First-principles data

* CaNi₂O₅ [No. 2]: r2SCAN+U+rVV10 mean atomic volume 11.0 Å³ per atom
* Cs₃Sc₈Zr₄O₈N₈ [No. 166]: r2SCAN+rVV10 mean atomic volume 14.1 Å³ per atom
* Sr₂PbSnTe₄ [No. 166]: r2SCAN+rVV10 mean atomic volume 35.3 Å³ per atom
* Ge₃Sb₄O₁₂ [No. 220]: HSE mean atomic volume 15.8 Å³ per atom
* Y7InN7 [I4/mmm]: r²SCAN mean atomic volume 15.8 Å³ per atom
* LaPt₁₂Cu₂₁Zn₂ [No. 148]: r²SCAN mean atomic volume 13.5 Å³ per atom
* LiBi2Te4 [R-3m]: r2SCAN+rVV10 mean atomic volume 31.1 Å³ per atom
* K2Pb2Te3 [C2/c]: r2SCAN+rVV10 mean atomic volume 38.7 Å³ per atom